{"compound": "rock-salt scandium nitride", "system": "+3% axial strain in the [111] direction", "method": "SOGGA", "density of states within about 0.2 eV of the Fermi energy [states/eV per atom]": 0.035, "strain-induced change in total energy [meV atom⁻¹]": 12.28, "axial stress under uniaxial loading (tensile positive) [GPa]": 12.09}
{"compound": "Al2BP3", "space_group": "No. 119", "method": "r²SCAN", "enthalpy of formation [eV atom⁻¹]": -0.43}
{"compound": "Ge6SSeTe4", "space_group": "P3m1", "system": "-3% biaxial strain in the (0001) plane, other dimensions held", "method": "rVV10", "strain-induced change in total energy [meV atom⁻¹]": 17.99, "direction-averaged in-plane stress σip (positive for tension) [GPa]": -3.767}
{"compound": "WNb3O8", "space_group": "No. 221", "system": "+2.4% axial strain in the [111] direction", "method": "r²SCAN-L", "density of states within about 0.4 eV of the Fermi energy [states/eV per atom]": 1.153, "strain-induced change in total energy [meV atom⁻¹]": 2.470, "axial stress under uniaxial loading (tensile positive) [GPa]": 3.917}
{"compound": "ZnNa2O2", "space_group": "No. 139", "method": "GGA-PBEsol", "remark": "doubtful", "hole conductivity effective mass (directional harmonic mean) [mₑ]": 1.924}
{"compound": "Fe3PtN", "space_group": "Pm-3m", "method": "GGA-PBEsol", "volume [A^3/atom]": 10.9}
{"compound": "PbAg2SrCl6", "space_group": "No. 148", "method": "r²SCAN", "volume [A^3/atom]": 29.3}
{"compound": "B4Al3NP6", "space_group": "No. 160", "method": "r²SCAN", "remark": "without LO-TO splitting", "highest-frequency Γ mode without LO–TO splitting [cm-1]": 889}
{"compound": "AlZr2O", "space_group": "No. 194", "method": "GGA-PBEsol", "density of states within about 0.2 eV of the Fermi energy [states/eV per atom]": 0.652, "polycrystalline shear modulus in the Voigt-Reuss-Hill approximation [GPa]": 78.66, "E_VRH [GPa]": 200.7, "elastic constant C11 [GPa]": 235.2, "elastic constant C12 [GPa]": 76.34, "elastic constant C13 [GPa]": 122.7}
{"compound": "NaTl-type lithium aluminide", "system": "(110)-plane biaxial strain: +2.25%", "method": "r²SCAN", "volume [A^3/atom]": 16.6}
{"compound": "RhReZr2", "space_group": "No. 123", "method": "GAM", "density of states within about 0.2 eV of the Fermi energy [states/eV per atom]": 0.343}
{"compound": "Ir5Mn", "space_group": "No. 10", "method": "GGA-PBEsol", "remark": "doubtful: it relaxed to a cell whose proportions differ from the given one's by over 8%", "density of states within about 0.4 eV of the Fermi energy [states/eV per atom]": 0.903, "spin polarisation near the Fermi level [%]": 19.80, "largest atomic spin magnetic moment [Bohr magnetons]": 2.280}